tetragonal SrCuAuGe2 [I-4m2, No. 119], 197Au nuclear gamma resonance (NGR) spectrum by r²SCAN -> nuclear quadrupole splitting of Au -0.11 mm/s, Au-site V_zz -1.08 ×10²¹ V/m², electric field gradient asymmetry η at the gold nucleus 0.00